PBEsol predicts that CdMg2S2Se (Imm2) (remark: doubtful) has a hole mass (harmonic mean over directions) of 0.826 m_e.